Computed values

Within hybrid DFT (HSE06), Al_Si–N_O in hafnium silicate (No. 141) (charge +1, spin 1/2, about C1 symmetry, nucleus: Hf with 8 O at 2.04 to 2.42 Å, 3.32 Å from the atom with the most spin) (remark: this charge is never the stable one; the isotropic part lacks core polarization) is found to have an isotropic component of the ¹⁷⁷Hf hyperfine tensor of 7.59 MHz and a ¹⁷⁷Hf anisotropic hyperfine parameter b (A∥ = a + 2b) of 1.13 MHz. Within binary-encounter-Bethe (BEB) theory on G0W0 levels//ωB97X-D3(BJ), gaseous Cu(dmap)2 (name: bis(1-dimethylamino-2-propoxo)copper) (remark: not checked against measurements) is found to have a peak total electron-impact ionisation cross-section of 40.6 Å² and a position of the maximum in the electron ionisation cross-section of 83 eV. the first transition state in the aqueous oxidation of the Si-Si bond of SiH2(NH2)-SiH3 (a cluster model of silicon-rich nitride) by HO2⁻ (3 further explicit waters, etchant at 1 mol/L, multistep oxidation; at this point: Si-O forms) was studied in ωB97M-V/SMD//B3LYP-D4, where its Wiberg bond order (WBO) of the silicon–silicon bond to the leaving group equals 0.97, its charge of the central Si in Knizia's intrinsic atomic orbital scheme equals 0.74 e and its IAO charge on the leaving Si equals 0.41 e. bulk GaSb (F-43m) in which Ge substitutes for 6.25% of the Sb (N_Ge = 1.1×10²¹ cm⁻³) (neutral dopants in a periodic supercell, lattice constants fixed at the undoped r2SCAN+rVV10 values, without SOC) was studied in HSE06 on r2SCAN geometries (remark: not checked against measurements), where its valence band maximum relative to the Fermi level in the undoped crystal with the same hole density and a uniform neutralising background equals 0.388 eV. A Co_Al center in B3 aluminum antimonide (1 × 10^20 defects per cm^3, each with charge -1 and 3 unpaired electrons, no phonon scattering by free carriers) was studied in r2SCAN + T-matrix and Boltzmann transport (remark: this method missed its lab check on dopants that give free carriers; the defect's scattering is probably a little low; leaves out scattering by the defect's spin or reorientation), where its mean phonon-defect scattering rate at 0.5 THz (force-constant perturbation only) equals 0.018 ns⁻¹, its mean phonon-defect scattering rate at 1 THz (force-constant perturbation only) equals 0.35 ns⁻¹, its mean phonon-defect scattering rate at 1.5 THz (force-constant perturbation only) equals 3.3 ns⁻¹, its mean phonon-defect scattering rate at 2 THz (force-constant perturbation only) equals 8.2 ns⁻¹ and its mean phonon-defect scattering rate at 3 THz (force-constant perturbation only) equals 9.2 ns⁻¹. Within r2SCAN+rVV10, the reaction Si-H* + Mn(iPr-amd)2 → Si-Mn(iPr-amd)* + HiPr-amd (ligand exchange on a hydrogen-ended surface; iPr-amd = N,N'-diisopropylacetamidinato) on Si(100)-(2×1):H, one H per surface dimer atom (in-plane supercell area 1.18 nm²) (remark: crowded by its periodic images) is found to have a R(H-N) in the transition-state geometry, new bond of 1.55 angstrom, a R(Mn-Si) in the transition-state geometry, new bond of 2.97 angstrom, a R(Si-H) in the transition-state geometry, bond broken of 1.72 angstrom, a transition-state interatomic distance of the Mn–N bond broken in the reaction, smaller of two values of 2.03 angstrom, a TS bond length of the longer of the two Mn–N bonds that are cleaved of 2.76 angstrom and a lower bound on the imaginary mode frequency at the first-order saddle point of 957 cm⁻¹. Within ωB97X-D3(BJ), the SnCl2 + PH3 → Sn(PH2)Cl + HCl protolysis transition state in the gas phase (on the singlet potential energy surface) is found to have a distance between the H and Cl atoms of the bond being made of 1.47 angstrom and a Mayer's bond order for the nascent hydrogen-chlorine bond of 0.58. An O atom (bonded to 2 Ga and 1 Zn; 2.68 Å from the defect) at an O vacancy holding two H (charge 0; as two H on metals; the missing O was bonded to 3 Ga; nearest metals Ga at 1.7 Å, Ga at 1.9 Å, Ga at 2.3 Å, Ga at 3.3 Å and Ga at 3.4 Å) in amorphous Ga-Zn oxide (Ga:Zn = 5:1) was studied in LAK on r2SCAN geometries (remark: such values missed their lab check; a learned potential made the glass), where its C_Q (e²qQ/h) of ¹⁷O equals 5.13 MHz. The band of the bend of NH bonded to three Al (the 2nd highest in wavenumber of 3 such; one mode per cell) at the reacting site after the step N-H* + N-Hf(NH2)3* → (N)2Hf(NH2)2* + NH3 (earlier: HfCl4 binds at N-H and loses Cl as HCl, then NH3 replaces the grafted group's Cl with NH2, releasing HCl (three times)) on AlN(10-10) passivated with one NH2 group on every outermost Al and one H atom on every outermost N (0.9 nm² per periodic cell) was studied in DFT (PBEsol) (remark: not checked against measurements; the product may have lower forms), where its per-cell infrared absorption intensity for light polarized normal to the surface equals 0.0 km/mol. gaseous RhCp(NCMe) (name: (acetonitrile)(cyclopentadienyl)rhodium) was studied in PBE0-D3(BJ)//ωB97X-D3(BJ) (remark: not checked against measurements), where its vertical IP equals 7.43 eV, its adiabatic ionization potential with rearrangement of the cation equals 6.00 eV, its vertical electron affinity EA_v equals 0.73 eV and its anion vertical detachment energy equals 1.42 eV. The reaction Ge-Se + HCl → Ge-Cl + H-Se of one molecule with one Ge-Se bond in amorphous GeSe2 (at one 2.5 Å bond picked for a low transition state, with the attacked Ge bonded to 3 Se, and the leaving Se to 2 Ge at an angle of 93° to the bond) was studied in r2SCAN+rVV10 (remark: this method missed its lab check on reaction energies; a learned potential made the glass), where its E(product) − E(empty glass) − E(free molecule) equals -0.04 eV. Within LDA + Kubo-Greenwood on PBEsol geometries, randomly distributed substitutional Cu on W sites in tungsten (No. 229) (N_defects/N_sites = 12.0/100, static ions, directional average) (remark: spin-orbit coupling, which is left out, would probably raise it) is found to have a residual resistivity ρ0 of 66.2 μΩ-cm and a specific residual resistivity of the defects ρ0/c of 5.5 μΩ cm per % of sites. Within hybrid DFT (HSE06), W on Hf's site next to Y on Zr's site in HfZrO4 (Pc) (an ordered alloy, in its lowest form at each charge) (remark: not checked against measurements) is found to have a relaxation volume of the defect with charge 0 of 2.3 Å³. Y migration by the vacancy mechanism in TaN (P-6m2) (on Ta's site, paired with a vacancy of Ta) was studied in optB86b-vdW on r2SCAN geometries (remark: not checked against measurements), where its vacancy–solute binding energy, positive for attraction equals 0.82 eV. H2O adsorbed on Ir(111) precovered with 7.8 CO per nm² (1.03 nm² cell) was studied in rev-vdW-DF2, where its net Bader charge of the adsorbate equals 0.09 e, its ΔWF on adsorption equals -0.35 eV and its highest adsorbate normal-mode frequency (harmonic approximation) equals 3681 cm⁻¹. Within HSE06 on r2SCAN geometries, N substituting for Si at the 90° Si-core basal Shockley partial in silicon carbide (No. 186) (4H polytype, Burgers vector 1/3⟨1-100⟩, line along ⟨11-20⟩, glide plane (0001), core structure: glide set, with the single-period reconstruction, one defect per 12.3 Å of line) (remark: not checked against measurements) is found to have an equilibrium charge state q at the dislocation core for EF = E_VBM + Eg/2 of 0.00 e, a lowest-formation-energy charge state in the bulk crystal, EF at midgap of 1 e, an ε(+1/0) − E_VBM,bulk at the core of 1.12 eV, an ε(0/-1) − E_VBM,bulk at the core of 1.84 eV, an ε(+1/0) − E_VBM in the bulk of 1.83 eV and an ε(0/-1) − E_VBM in the bulk of 2.13 eV. Al(CH3)2 adsorbed on Al/Ni-terminated NiAl(110) precovered with 2.4 dmap per nm² (1.64 nm² cell, dmap: 1-dimethylamino-2-propoxide) was studied in RPBE//rev-vdW-DF2 (remark: the same calculation in rev-vdW-DF2 missed its lab check on clean surfaces; the layer rearranges into a higher form than its reference, and a lower one may exist; the layer has a lower arrangement that the search missed), where its E_form (ref. Al(s), CH4(g), H2(g)) equals 0.77 eV. gaseous NH2Cl (name: chloroamine) was studied in binary-encounter-Bethe (BEB) theory on Hartree-Fock orbitals with an ωB97M-V threshold (remark: this method missed its lab check), where its peak total electron-impact ionisation cross-section equals 5.80 Å². Within DFT (r2SCAN), an In atom (bonded to 6 O; 3.24 Å from the defect) at an O vacancy (charge +2; the missing O was bonded to 1 In and 2 Ga; nearest metals In at 1.8 Å, Ga at 2.2 Å, Ga at 2.5 Å, In at 3.2 Å and Ga at 3.5 Å) in amorphous indium gallium zinc oxide with an atomic ratio of In:Ga:Zn = 1:4:1 (remark: such values missed their lab check, which had only other elements; a learned potential made the glass; includes a lasting rearrangement of the glass) is found to have a nuclear quadrupole interaction constant C_Q(¹¹⁵In) of -70 MHz and a quadrupole asymmetry parameter η of 0.11. Within r2SCAN on HSE06 geometries, Hf_Zr–Ti_Zr in monoclinic zirconium dioxide (No. 14) (charge -2, spin 1, about C1 symmetry, nucleus: O with 2 Zr at 1.98 to 2.06 Å and 1 Ti at 2.15 Å, 2.15 Å from the atom with the most spin) is found to have a ¹⁷O nuclear quadrupole coupling e²Qq/h of -0.63 MHz and a Voronoi atomic spin population ρ of 0.037 electrons. Within r2SCAN with a full core hole, a random O atom in amorphous In-Ga mixed oxide with a molar In-to-Ga ratio of 1:5 (pristine) (remark: such values missed their lab check; a learned potential made the glass) is found to have an O K-edge XAS centroid (528–548 eV, 1 eV broadening, calibrated to the measured ZnO peak, averaged over 64 sites) of 538.84 eV, an O K-edge absorption centroid (528–548 eV, 1 eV broadening, calibrated to the measured ZnO peak, minimum over 64 sites) of 538.27 eV, a normalized first moment of the O K-edge XAS over 528–548 eV (1 eV broadening, energy axis aligned to the experimental ZnO peak, highest of 64 sites) of 539.71 eV, a 1σ width of the distribution of O K-edge spectral centroids over 64 absorbing sites of 0.27 eV, a normalized first moment of the O K-edge absorption spectrum over 528–548 eV (1 eV broadening, calibrated to the measured ZnO peak, 37-site average for O bound to 3 Ga) of 538.95 eV and an E_centroid (O K-edge XAS, 528–548 eV, 1 eV broadening, calibrated to expt. ZnO peak, avg. of the 21 sites bonded to 1 In + 2 Ga) of 538.67 eV. The reaction O-H* + O-GeMe3* → (O)2GeMe2* + CH4 (later ligand exchange; following O-H* + GeMe4 → O-GeMe3* + CH4; the grafted Ge is bonded to one O of the surface) on a-SiO2 slab with a surface OH concentration of 4.1 per nm² (A_cell = 1.45 nm²) was studied in rev-vdW-DF2//r2SCAN+rVV10 (remark: not checked against measurements; one patch of a glass that a learned potential made), where its energy of the separated products relative to the initial state equals -0.19 eV, its reaction energy to the bound products, pre-desorption equals -0.30 eV and its gaseous product desorption energy equals 0.11 eV. Within harmonic transition-state theory on rev-vdW-DF2, the reaction Ru(dmbd)(CO)3* → Ru(dmbd)(CO)2* + CO* on Ru(10-15) (dmbd: 2,3-dimethylbutadiene) (remark: this method missed its lab check on barriers; a bond is so stretched that an adsorbate may be little more than its pieces; an earlier saddle may be higher; it probably has a faster way to split) is found to have a log10 of the reverse rate constant in s⁻¹ at 300 °C, per site at unit coverages of 2.1. Within DD-RSH-CAM, a Si_Cd center in zinc blende cadmium telluride (No. 216) (remark: a further charge may be stable) is found to have a q_max (stable charge states) of 2 e and a lowest stable charge state of 0.00 e. Within ωB97M-V with measured sublimation enthalpies, the reaction Co(acac)2(g) + 3 HCHO(g) → Co(s) + 3 C2H2(g) + 7 CO(g) + 7 H2(g) (acac: acetylacetonate) (remark: this method missed its lab check) is found to have a reaction enthalpy ΔH at T = 298 K of 10.91 eV. Within HSE06 ΔSCF on r2SCAN+rVV10 geometries, a C atom (bonded to 3 H and Al; one of 2 alike) of intact adsorbed AlMe2Cl on clean (001) face of HfO2 in the monoclinic phase (adsorption density 0.95 nm⁻²) (remark: its lab check passed, but had no case like this; the surface is metastable, as it has a lower form; a bond of the surface opens) is found to have a C 1s BE (vs. E_vac of the adsorbate-free surface, one-point calibration to experiment) of 288.38 eV. Within DD-r2SCAN, a Tc_In center in c-indium(III) oxide (In site with O coordination number 6 and average bond distance 2.19 Å, supercell moment 1 μB for charge +3, 2 μB for charge +2) (remark: such values missed their lab check) is found to have a lattice relaxation energy in charge state +3, starting from the relaxed structure of charge state +2 of 0.99 eV, a Huang–Rhys factor in charge state +3, starting from the geometry of charge state +2 of 24, a ħΩ (charge +3, +3/+2 configuration coordinate) of 37 meV, a lattice relaxation energy in charge state +2, starting from the relaxed structure of charge state +3 of 1.09 eV, a Huang–Rhys factor in charge state +2, starting from the geometry of charge state +3 of 28 and a ħΩ (charge +2, +3/+2 configuration coordinate) of 35 meV. Within HISS, interstitial Na near the interface of SiO2 on Si(001) (model 2) (0.3 Å into the amorphous SiO2 from interface 1, bonded to 5 O at charge +1, Fermi level at the VBM of Si, against bcc Na) (remark: one site in one model; a hybrid's energy for a metal is a doubtful reference; not checked against measurements) is found to have a defect formation energy E_f for q = +1 of -2.23 eV. the aqueous cleavage of the Si-O bond of Si(OH)F2-OSiH3 (a cluster model of SiO2) by acid hydrolysis with H3O⁺ (2 further explicit waters, etchant at 1 mol/L, associative path) was studied in ωB97M-V/SMD//B3LYP-D4 (remark: this method missed its lab check; probably too high, as the hydronium must stay beside the bond), where its electronic energy change on forming the reactant complex from the isolated reactants equals -27.3 kJ/mol, its electronic energy of the first transition state (Si-O bond formation) relative to the separated reactants equals -8.3 kJ/mol, its electronic energy ΔE of the first intermediate (an adduct) with the separated reactants as zero equals -17.4 kJ/mol, its electronic energy of the hydrogen-transfer transition state (TS2) referenced to the infinitely separated reactants equals 16.8 kJ/mol, its INT2 (adduct) electronic energy relative to infinitely separated reactants equals 13.4 kJ/mol and its electronic energy of the third saddle point (H transfer) relative to the separated-reactant limit equals 16.5 kJ/mol. Within CCSD(T)//ωB97X-D3(BJ), the gas-phase proton-transfer reaction ZrH2Cl2 + H2 → ZrH3Cl + HCl (remark: the same calculation in ωB97M-V missed its lab check on transition metals' reaction enthalpies) is found to have an enthalpy change of the reaction at 298 K of 211.4 kJ/mol. Within DFT (r2SCAN), Ir migration by the interstitial mechanism in Pd2Si (P-62m) (remark: not checked against measurements) is found to have an energy cost of the true interstitial over the most stable form, where it replaces a host atom on its site of 0.31 eV. the reaction 13 Al(CH3CH(CH2)CH3)3(g) + 9 Cu(P(CH3)3)(acac)(g) → Cu9Al4(s) + 9 Al(CH3CH(CH2)CH3)2(acac)(g) + 21 CH3C(CH2)CH3(g) + 9 P(CH3)3(g) + 21/2 H2(g) (acac: acetylacetonate) was studied in ωB97M-V with measured sublimation enthalpies and rev-vdW-DF2's formation energy of the solid (remark: this method missed its lab check), where its reaction enthalpy ΔH at T = 298 K equals -10.01 eV.